DFT results

crystal	space group	theory	result
InLi2O4Y	I-4m2, tetragonal	DFT-r2SCAN	mass density 5.00 g cm⁻³; energy relative to the most stable decomposition products 37 meV atom⁻¹; cohesive energy 5.15 eV atom⁻¹
Y3Au4In5	P-43m	DFT-r2SCAN	mass density 8.99 g cm⁻³; cohesive energy 3.83 eV atom⁻¹; N(EF) 0.65 per eV per atom